First-principles data

amorphous SiO₂ surface with 4.1 OH groups per nm² after tetrakis(dimethylamido)molybdenum reacts with O-H* to form O-Mo(NMe2)3* and release dimethylamine, H2 adsorbed, simulation cell cross-section 1.45 nm² / r2SCAN+rVV10 (remark: not checked against measurements; one patch of a glass that a learned potential made; the adsorbed molecule has a nearly broken bond; the slab has a lower form) / E_ads of the molecule (negative = bound) -0.18 eV